vdW-DF2 gives the nickel indium antimonide Ni$_6$InSb (P$\bar{6}$m2) a density of states within about 0.2 eV of the Fermi level of 0.879 states/eV per atom. hybrid DFT (HSE06) predicts that intermetallic VNb (Fd$\bar{3}$m) (remark: doubtful: a missing or small moment may come from starting with too little spin, or none) has a density of states within about 0.2 eV of the Fermi level of 1.206 states/eV per atom and a mean Fermi velocity of 5.003 10⁵ m/s. MS1 gives ScAuPtZn (F-43m) a density of states within about 0.2 eV of the Fermi level of 0.405 states/eV per atom and a mean Fermi velocity of 8.465 10⁵ m/s. MS-B86bl gives intermetallic V$_4$Ni (C2/m) a density of states within about 0.2 eV of the Fermi level of 1.061 states/eV per atom. DFT-LDA predicts that InGa$_4$N$_4$Sb (R3m) (remark: doubtful) has a density of states within about 0.2 eV of the Fermi level of 0.141 states/eV per atom. DFT (r2SCAN) gives intermetallic Cu$_4$Sn (I4/m) (+1.6% equibiaxial strain in (001)) a density of states within about 0.2 eV of the Fermi level of 0.248 states/eV per atom and a mean in-plane stress, positive in tension of 1.144 GPa. SCAN+rVV10 gives CaPdAg4 (F-43m) (+0.5% biaxial strain in the (111) plane) a density of states within about 0.2 eV of the Fermi level of 0.253 states/eV per atom, an energy relative to the unstrained cell of 0.299 meV/atom and a mean in-plane stress, positive in tension of 0.688 GPa. BEEF-vdW gives HfMoS$_3$Te (P3m1) a density of states within about 0.2 eV of the Fermi level of 0.603 states/eV per atom. SCAN+rVV10 gives Rb2NaCaF6 (Fm-3m) (remark: doubtful: a missing or small moment may come from starting with too little spin, or none) a density of states within about 0.2 eV of the Fermi level of 1.983 states/eV per atom. r2SCAN-L predicts that intermetallic Y$_3$Ru$_2$Au (P4/mmm) (uniaxial [100] strain of +3%) has a density of states within about 0.2 eV of the Fermi level of 0.557 states/eV per atom and a uniaxial stress, positive in tension of 3.530 GPa. DFT (PBEsol) gives the tantalum vanadium silicide TaV$_2$Si$_6$ (C222) (keeping the TaNb$_2$Si$_6$ lattice) a density of states within about 0.2 eV of the Fermi level of 0.523 states/eV per atom. optB88-vdW gives VMoSe$_3$Te (P3m1) (keeping the TaMoSe$_3$Te lattice) a density of states within about 0.2 eV of the Fermi level of 0.323 states/eV per atom, a spin polarisation near the Fermi level of -63.91 % and a largest spin moment on one atom of 0.905 μB. DFT (r2SCAN) gives the tungsten niobium carbide W$_3$NbC$_4$ (P$\bar{6}$m2) a density of states within about 0.2 eV of the Fermi level of 0.295 states/eV per atom. hybrid DFT (HSE06) predicts that intermetallic WTaAl$_2$ (Cmmm) has a density of states within about 0.2 eV of the Fermi level of 0.533 states/eV per atom and a mean Fermi velocity of 6.132 10⁵ m/s. HSE12s+SOC predicts that HfRu2Si2 (I4/mmm) (on the lattice of HfNi2Si2) has a density of states within about 0.2 eV of the Fermi level of 0.508 states/eV per atom. DFT-LDA gives D022 VPt$_3$ a density of states within about 0.2 eV of the Fermi level of 1.027 states/eV per atom, a mean Fermi velocity of 2.888 10⁵ m/s, a spin polarisation near the Fermi level of 14.65 % and a largest spin moment on one atom of 0.294 μB. Experimentally, VPt3 (phase not stated) has an ordered moment of 1 μB (for V, 1.7 K, atomically ordered). r2SCAN+rVV10 predicts that Ir2Cu2Pt (C2/m) has a density of states within about 0.2 eV of the Fermi level of 0.686 states/eV per atom. GAM predicts that LaPb2 (I41/amd) has a density of states within about 0.2 eV of the Fermi level of 1.097 states/eV per atom. hybrid DFT (HSE06) predicts that HfZr2Cu (P4/mmm) (on the lattice of HfZr2Ag) has a density of states within about 0.2 eV of the Fermi level of 0.541 states/eV per atom and a mean Fermi velocity of 3.022 10⁵ m/s. HSE12s gives Zr$_3$CN$_2$ (Immm) a density of states within about 0.2 eV of the Fermi level of 0.235 states/eV per atom. SOGGA11 gives the niobium nickel germanide NbNiGe (I4/mmm) a density of states within about 0.2 eV of the Fermi level of 0.743 states/eV per atom. DFT (PBEsol) predicts that the titanium tantalum vanadium carbide TiTa$_2$V$_3$C$_3$ (P3m1) has a density of states within about 0.2 eV of the Fermi level of 0.652 states/eV per atom. MS0 predicts that dicalcium cuprate (Immm) (-2% equibiaxial strain in (100)) has a density of states within about 0.2 eV of the Fermi level of 0.110 states/eV per atom. optB86b-vdW gives ZrHfGe2Sb2 (P4mm) (on the lattice of ZrNbGe2Sb2) a density of states within about 0.2 eV of the Fermi level of 0.335 states/eV per atom.